Calculated properties

With r2SCAN+rVV10, we obtain for the (100) surface of Na4Sn2Bi5 (P2/m) (remark: perhaps lowered by a distortion) a surface energy per unit area of 0.25 J/m².

Calculations on the (111) surface of NaIn2Ga (P4/mmm) with r2SCAN+rVV10 (remark: perhaps lowered by a distortion) yield a surface energy per unit area of 0.52 J/m².